## Sc3Cu2Ga9 (space group C2/m)
r2SCAN+SOC results
average DOS within approximately ±0.4 eV of the Fermi level: 0.325 states/eV per atom

## ZrNbMn4(10-10) (space group P-3m1), thickness t = 12.5 Å
r2SCAN+rVV10 results
theoretical band gap: 0.00 eV